compound  case  method  remark  result
bare (100) face of TiN  bis(N,N'-diisopropylacetamidinato)manganese adsorbed, supercell area of 1.78 nm²  r²SCAN+rVV10  -  adsorption-induced change in cell dipole moment, positive with the positive end outward 0.58 e Å; change in work function upon adsorption -0.61 eV; vibrational zero-point term in the adsorption energy 0.08 eV; molar entropy of adsorption (harmonic) at 250 °C and 1 bar -301 J/(mol K)
bare Co(0001)  reaction CoCp2 → C10H9Co* + H* (by C-H scission; CoCp2 = bis(cyclopentadienyl)cobalt) at a full inhibitor layer of butanethiol (bound by BuSH → C4H9S* + ½ H2; 6.1 per nm²), less one molecule per cell,, 1.47 nm² cell  r²SCAN+rVV10  an unconfirmed saddle  Bader partial charge on the reacting Co atom in the transition-state structure 0.09 e; Bader partial charge on the reacting C atom in the transition-state structure -0.30 e; Bader partial charge on the reacting H atom in the transition-state structure -0.08 e
amorphous HfO2 with 6.7 OH per nm²  H2O adsorbed on a full inhibitor layer of 1-hexyne (bound by BuCCH + OH* → C6H9* + H2O; 5.0 per nm²), 1.19 nm² cell  transition-state theory on HSE06-D3(BJ)//r²SCAN+rVV10  r2SCAN+rVV10 missed its lab check on layers' densities and losses; one patch of a glass that a learned potential made; the reference surface relaxed to a lower form  Arrhenius parameter E$_{a}$ of molecular desorption at 250 °C 0.72 eV; log10(k$_{des}$/s⁻¹) for molecular desorption at 150 °C 8.1; log10(k$_{des}$/s⁻¹) for molecular desorption at 250 °C 9.8; log10(k$_{des}$/s⁻¹) for molecular desorption at 350 °C 10.8; log10(k$_{des}$/s⁻¹) for molecular desorption at 450 °C 11.6
Si-H/NH-terminated β-Si$_{3}$N$_{4}$(0001) (6.0 and 6.0 nm⁻², respectively)  tetrakis(dimethylamido)hafnium adsorbed, supercell area of 1.50 nm²  optB88-vdW//r²SCAN+rVV10  not checked against measurements  energy change on adsorption of the intact molecule (negative if bound) -0.96 eV